Computed values

compound, space group, case, functional, remark, result, observed
Ba2Pt2Al(10-10) surface, "R-3m, #166", t_film = 6.3 Å, SCAN+rVV10, doubtful: it includes the strain energy of another functional's geometry, surface energy 0.90 J/m², -
Ga3AlN4, "Fmm2, #42", "In substituting for Al (In_Al), 1 in every 4 substituted", HSE06, -, substitution energy 3.58 eV, -
Mg5RhAg, P4/mmm, "Pd substituting for Rh, 1 in 4", BEEF-vdW, -, density of states within about 0.4 eV of the Fermi level 0.424 states/eV per atom, -
Zr4Bi3, I-43d, "Cd substituting for Bi, 1 in 12", r2SCAN, -, density of states within about 0.4 eV of the Fermi level 0.706 states/eV per atom, -
ScZr3In3, P63/m, "(0001) surface, 12.2 Å film", HSE06, doubtful: it includes the strain energy of another functional's geometry, surface energy 1.24 J/m², -
ScIn2N3, P3m1, "neutral In vacancy (site 2 of 2), 24-atom cell", PBEsol, doubtful: the cell isn't fully relaxed, calculated widest gap near the Fermi level 0.447 eV; calculated gap between filled and empty levels 0.054 eV, -
Mg2In9Bi, P4/mmm, "Ca substituting for Mg, 1 in 4", vdW-DF2, doubtful: it includes the strain energy of another functional's geometry, substitution energy -1.36 eV, -
Mg3Y3RhCuZn, "P3, #143", "neutral vacant Y site (Va_Y), 27-atom supercell, elemental reference states", HSE06, doubtful: it includes the strain energy of another functional's geometry, formation energy 2.79 eV, -
zircon gadolinium vanadate, -, -, B1WC, -, calculated widest gap near the Fermi level 4.313 eV; calculated gap between filled and empty levels 4.313 eV; largest spin moment on one atom 6.830 μB, -
Li3CuCl4, "R3m, #160", "Te substituting for Cl (Te_Cl) (site 4 of 4), 1 in every 16 substituted", PBEsol+U, -, calculated widest gap near the Fermi level 2.660 eV; calculated gap between filled and empty levels 0.000 eV, -
Cs2LiCrBr6(11-20) surface, "P-3m1, #164", t_film = 11.2 Å, vdW-DF2, -, net magnetic moment 0.30 μB per atom, -
RuRh2Ga3, "P4/mmm, #123", -, PET-MAD-S 1.6 (machine-learned potential), without LO-TO splitting, highest zone-center phonon frequency 251 cm⁻¹, -
BeHg4Se5, "I-4, #82", -, WC, -, formation energy -0.32 eV per atom, -
MgPt2In, I4/mmm, "neutral Pt-on-Mg antisite, 32-atom cell, from the pure elements", r2SCAN+SOC, -, formation energy 1.02 eV, -
Ru4PdSi5(110) surface, "P4/mmm, #123", t_film = 8.2 Å, HSE06, -, calculated band gap 0.00 eV, -
In2Ga3AlP6, "Pm, #6", "Pb substituting for Ga (Pb_Ga) (site 2 of 3), 1 in every 6 substituted", TASK, -, calculated gap between filled and empty levels 0.000 eV, -
Mg3Cd2HgTe6, "Cm, #8", -, HSE06, -, calculated widest gap near the Fermi level 1.759 eV; calculated gap between filled and empty levels 1.759 eV, -
Al2NP, "Pmc21, #26", -, PET-OMAD-S+D3(BJ) (machine-learned potential), without LO-TO splitting, highest zone-center phonon frequency 677 cm⁻¹, -
WRh, "Pmma, #51", -, r2SCAN, -, volume 14.7 Å³ per atom, -
Ti3CuAg2Al9, "R3, #146", -, r2SCAN, -, density 4.213 g/cm³; mean distance to the nearest neighbour 2.592 Å; lattice constant a 7.413 Å; lattice constant c 16.54 Å; mean distance from Cu to its 11 nearest neighbours 2.695 Å; mean distance from Ag to its 11 nearest neighbours 2.773 Å, -
mullite-type Bi2Al4O9, -, "P substituting for O (P_O) (site 2 of 4), 1 in every 18 substituted", PBEsol+SOC, doubtful, "largest orbital moment on one atom, in size 0.003 μB", -
Sc2Ga2Al, P4/mbm, "neutral Ga vacancy, 30-atom cell", PBEsol, -, density of states within about 0.4 eV of the Fermi level 0.501 states/eV per atom, -
zinc oxide(001) surface, "Pnma, #62", t_film = 7.8 Å, r2SCAN+D3(BJ), -, calculated band gap 1.77 eV, "bulk ZnO (hexagonal): band gap = 3.44 eV (direct, at low temperature)"
Lu3In5, "Cmmm, #65", -, r2SCAN, -, density of states within about 0.4 eV of the Fermi level 0.465 states/eV per atom, -
RbMgIrCl6, P312, -, r2SCAN, -, lattice constant a 6.290 Å; lattice constant c 7.461 Å, -
NiFe, -, "(110) film, about 9 Å thick ({100} on the underlying cubic axes), with Cu for the outermost Fe", PBEsol, -, mean distance to the nearest neighbour 2.432 Å; height between the outermost atoms 6.992 Å; distance from a replaced site to the nearest atom of the rest of the film 2.478 Å, -
SnGe(10-11) surface, "P63/mmc, #194", "H-passivated thin film, t = 10.9 Å", HSE06, doubtful: it includes the strain energy of another functional's geometry, surface energy relative to the bulk and H2 molecules 0.378 J/m², -
SnGe3Si10, "R3m, #160", "neutral Sn-on-Si antisite (Sn_Si) (site 9 of 10), cell size N_atoms = 42", r2SCAN, -, density of states within about 0.4 eV of the Fermi level 0.072 states/eV per atom, -
Pt2AuCu(11-20) surface, "R-3m, #166", t_film = 12.4 Å, HSE06, -, work function 5.04 eV, -
PtNb2Te6, "C2/m, #12", -, HSE06, -, density of states within about 0.4 eV of the Fermi level 0.211 states/eV per atom, -
silica, "P21, #4", -, SCAN+rVV10, -, calculated widest gap near the Fermi level 6.051 eV; calculated gap between filled and empty levels 6.051 eV, SiO2 (phase not stated): band gap = 9.0 eV (indirect)
Ga6P5Sb(010) surface, "Cm, #8", t_film = 11.7 Å, r2SCAN, -, electron affinity 4.26 eV, -